Simulation summary

formula; symmetry; case; functional; remark; result
hexagonal Pt2B; P63/mmc; -; LDA; -; density of states N(E) averaged over approximately EF ± 0.4 eV 0.503 states/eV per atom
Cu3In2; P-3m1; neutral In vacancy, 45-atom cell; HSE03; doubtful; density of states N(E) averaged over approximately EF ± 0.4 eV 0.201 states/eV per atom
tetragonal ZrPd6Zn; P4/mmm; neutral zinc on the palladium site (site 2 of 2), calculated in a cell of 32 atoms; r2SCAN; -; density of states N(E) averaged over approximately EF ± 0.4 eV 0.441 states/eV per atom
monoclinic ordered ScPtGa1.5Al0.5; Cm; neutral scandium on the platinum site (next to 1 Al, 5 Ga and 3 Sc), calculated in a cell of 32 atoms; PBEsol; -; density of states N(E) averaged over approximately EF ± 0.4 eV 0.450 states/eV per atom
L21 NbRu2Al; -; iron atom occupying a ruthenium lattice site, substitution level 1/16; HSE06; -; density of states N(E) averaged over approximately EF ± 0.4 eV 0.023 states/eV per atom
rhombohedral Nb2Cr3Al; R-3m; -; r2SCAN-L; -; density of states N(E) averaged over approximately EF ± 0.4 eV 0.651 states/eV per atom
rhombohedral Mo2Mn3Co; R-3m; -; HSE06; -; "density of states N(E) averaged over approximately EF ± 0.4 eV 0.698 states/eV per atom; G_Hill 112.6 GPa; Young's modulus (Voigt–Reuss–Hill average) 301.8 GPa; C11 535.7 GPa; C12 252.4 GPa; C13 197.2 GPa"
monoclinic Ag7Al3; Pm; -; r2SCAN+SOC; doubtful; density of states N(E) averaged over approximately EF ± 0.4 eV 0.239 states/eV per atom
monoclinic In8N7As; Pm; neutral indium-site vacancy (site 5 of 8), calculated in a cell of 32 atoms; PBEsol; doubtful: the cell, or its vacuum, may be too small for this result; density of states N(E) averaged over approximately EF ± 0.4 eV 0.217 states/eV per atom
tetragonal VCuZn6; P4/mmm; -; r2SCAN; -; density of states N(E) averaged over approximately EF ± 0.4 eV 0.395 states/eV per atom
monoclinic Mo5Si3 (pentamolybdenum trisilicide); C2/c; lithium atom occupying a silicon lattice site (next to 8 Mo and 2 Si), substitution level 1/12; HISS; -; density of states N(E) averaged over approximately EF ± 0.4 eV 0.410 states/eV per atom
cubic ordered Na0.625Li0.375; Im-3m; -; r2SCAN; -; density of states N(E) averaged over approximately EF ± 0.4 eV 0.470 states/eV per atom
CaMgLa2; P4/mmm; Sr substituting for Ca, 1 in 8; rMS-RPBEl; -; density of states N(E) averaged over approximately EF ± 0.4 eV 1.182 states/eV per atom
tetragonal Mg14YSc; P4/mmm; neutral yttrium on the scandium site, calculated in a cell of 64 atoms; LDA; -; density of states N(E) averaged over approximately EF ± 0.4 eV 0.458 states/eV per atom
D019 Ni3In; -; platinum atom occupying an indium lattice site, substitution level 1/6; r2SCAN; -; "density of states N(E) averaged over approximately EF ± 0.4 eV 0.941 states/eV per atom; near-EF spin polarization -47.56 %; maximum atom-resolved spin moment 0.425 μB"
monoclinic ordered TaNbSe1.5S1.5; Pm; -; LAK; -; density of states N(E) averaged over approximately EF ± 0.4 eV 0.416 states/eV per atom
tetragonal La5Cu2Bi; I4/mcm; barium atom occupying a lanthanum lattice site (12-fold site), substitution level 1/20; r2SCAN; doubtful: the cells may differ in a second way, such as a distortion that only some of them made, so their differences needn't come from the stated change; density of states N(E) averaged over approximately EF ± 0.4 eV 1.047 states/eV per atom
rhombohedral La2Pt6PdB; R-3m; yttrium atom occupying a lanthanum lattice site, substitution level 1/8; HSE06; -; density of states N(E) averaged over approximately EF ± 0.4 eV 0.426 states/eV per atom
orthorhombic Hf3NiC; Cmcm; -; WC; -; density of states N(E) averaged over approximately EF ± 0.4 eV 0.668 states/eV per atom
Nb3WAl2C2; P3m1; Si substituting for C (next to 6 Nb), 1 in 8; rev-vdW-DF2; -; density of states N(E) averaged over approximately EF ± 0.4 eV 0.406 states/eV per atom
tetragonal Cr2InSe4; I41/amd; -; HISS; -; "density of states N(E) averaged over approximately EF ± 0.4 eV 0.180 states/eV per atom; near-EF spin polarization 96.41 %; maximum atom-resolved spin moment 3.535 μB"
D011 nickel trialuminide; -; -; rMS-RPBEl; -; density of states N(E) averaged over approximately EF ± 0.4 eV 0.281 states/eV per atom
MgScTiS4; Imma; -; MS-PBEl; -; "density of states N(E) averaged over approximately EF ± 0.4 eV 0.212 states/eV per atom; near-EF spin polarization 97.67 %; maximum atom-resolved spin moment 0.868 μB"
monoclinic BaSr2Zn; C2/m; -; HSE06; -; density of states N(E) averaged over approximately EF ± 0.4 eV 0.851 states/eV per atom